Computed values

Compound & Symmetry & System & Functional & Remark & Formation energy [eV/atom] & measured \\
\hline
tin(IV) sulfide & #227 & - & PET-OMat-S+D3(BJ) (machine-learned potential) & - & -0.5 & SnS2 (P-3m1): formation enthalpy -167 kJ/mol (298 K) \\
intermetallic Fe4CoNi15 & #123 & - & HSE06 & - & -0.2 & - \\
titanium orthosilicate & #47 & - & r²SCAN & - & -3.0 & - \\
palladium platinum nickel boride (PdPtNi4B2) & #38 & - & PET-OMat-S (machine-learned potential) & - & -0.2 & - \\
lead cadmium selenide (PbCd3Se4) & #8 & - & PET-MAD-S 1.6 (machine-learned potential) & - & -0.7 & - \\
1T-TiSSe & - & free-standing 2D crystal, layer count 1 & r2SCAN+D3(BJ) & - & -1.4 & - \\
CrAsTe & Pca21 & - & r²SCAN & - & -0.3 & - \\
Pd6AgAlGa & Fmm2 & - & HSE06 & - & -0.6 & - \\
intermetallic MgTaPt2 & #123 & - & r²SCAN & - & -0.8 & - \\
LaTaN2O & #57 & - & TM & doubtful: it includes the strain energy of another functional's geometry & -2.1 & - \\
intermetallic BaSc2Ni9 & #166 & - & SevenNet-l3i5 (machine-learned potential) & - & -0.2 & - \\
YNpSb2 & P4/mmm & - & LDA & doubtful: it includes the strain energy of another functional's geometry & -0.5 & - \\
Au3TaSe2S2 & #35 & - & HSE06 & - & -0.4 & - \\
intermetallic Li7Mg5Ni4Ag2 & #8 & - & N12 & doubtful: it includes the strain energy of another functional's geometry & 0.0 & - \\
Rb2TeCl2Br4 & #87 & - & rev-vdW-DF2 & doubtful: it includes the strain energy of another functional's geometry & -1.4 & - \\
GaBN2 & Amm2 & - & RPA@r2SCAN & - & -0.6 & - \\
intermetallic Cs3RbAg2Bi2 & #6 & - & HSE06 & - & -0.4 & - \\
ordered Sc0.75Ga0.25N & #15 & - & r²SCAN & - & -1.7 & - \\
manganese nickel silicide (MnNi4Si6) & #121 & - & LDA & doubtful: it includes the strain energy of another functional's geometry & -0.3 & - \\
lanthanum gold aluminum germanide (La2AuAl6Ge4) & #166 & - & GAM & doubtful: it includes the strain energy of another functional's geometry & 0.2 & - \\
intermetallic Pd4CuSn & #12 & - & r²SCAN & - & -0.3 & - \\
tin mercury selenide (Sn5HgSe6) & #12 & - & PBEsol & - & -0.4 & - \\
Hf2Zr3S7Se3 & #8 & - & rVV10 & - & -1.6 & - \\
intermetallic Co5Cu7 & #65 & - & MACE-MPA-0 (machine-learned potential) & - & 0.1 & - \\
W3S7O2 & #65 & - & PBEsol & - & -0.3 & - \\
Zr2TiPdNi3P4 & Pm & - & PBEsol & - & -1.0 & - \\
lanthanum yttrium tin oxide (La2Y4Sn3O2) & #139 & - & MACE-MPA-0 (machine-learned potential) & - & -1.6 & - \\
intermetallic Ni2AuZn & #119 & - & HSE06 & doubtful: it includes the strain energy of another functional's geometry & 0.0 & - \\
ScAgSe2 & P212121 & - & r2SCAN+D3(BJ) & doubtful: it includes the strain energy of another functional's geometry & -1.3 & - \\
Ag2C2N2TeS & #31 & - & r²SCAN & - & 0.3 & - \\
zirconium tantalum niobium nitride (ZrTa2NbN4) & #187 & - & SevenNet-l3i5 (machine-learned potential) & - & -1.3 & - \\
intermetallic ZrNbSn & #139 & - & MACE-MPA-0 (machine-learned potential) & - & -0.4 & - \\